With r2SCAN+rVV10 with HSE06 band edges, we obtain for nickel on the zirconium site in 1T-ZrS2 (No. 164) (in the growth regime where the defect forms most readily) (remark: further charges may be stable) a formation energy with Fermi level at valence band top (charge 0) of 1.94 eV, a formation energy with Fermi level at valence band top (charge -1) of 2.73 eV and a formation energy with Fermi level at valence band top (charge -2) of 3.81 eV.
Calculations on nitrogen on the oxygen site in cerussite (PbCO3) (4c site (0.1, 0.25, 0.59), most favorable growth conditions for this defect) with r2SCAN with HSE06 band edges yield a formation energy with Fermi level at valence band top (charge +1) of 2.06 eV, a formation energy with Fermi level at valence band top (charge 0) of 2.76 eV and a formation energy with Fermi level at valence band top (charge -1) of 4.56 eV.
Calculations on interstitial O in Bi2GeO5 (Cmc21) (in the growth that favours it most) with r2SCAN with HSE06 band edges (remark: further charges may be stable) yield a formation energy with Fermi level at valence band top (charge +4) of 1.34 eV, a formation energy with Fermi level at valence band top (charge +3) of 1.13 eV, a formation energy with Fermi level at valence band top (charge +2) of 0.99 eV, a formation energy with Fermi level at valence band top (charge +1) of 1.77 eV, a formation energy with Fermi level at valence band top (charge 0) of 2.48 eV and a formation energy with Fermi level at valence band top (charge -1) of 4.03 eV.
With r2SCAN with HSE06 band edges, we obtain for thulium on the zinc site in wurtsalt ZrZnN2 (No. 156) (chemical potentials set by the host's decomposition products) (remark: further charges may be stable) a formation energy with Fermi level at valence band top (charge +1) of -0.25 eV.